* Al7Co2Fe5 (space group C2/m): r2SCAN meta-GGA maximum local moment m_max 2.55 μB, μ_0M_s 0.60 T, absolute value of the spin polarization at EF 16 %
* Ni4CuSe5 (space group R3m): r²SCAN+rVV10 ρ 7.14 g/cm3, formation energy with respect to competing phases 39 meV/atom, cohesive energy of the solid 4.03 eV atom⁻¹, electronic density of states at the Fermi level N(EF) 0.49 per eV per atom
* ZrY2N2S2 (space group Pnma): r²SCAN+rVV10 volume 18.3 Å³/atom
* CoTaSi2 (space group Pnnm): r2SCAN meta-GGA formation enthalpy -0.51 eV atom⁻¹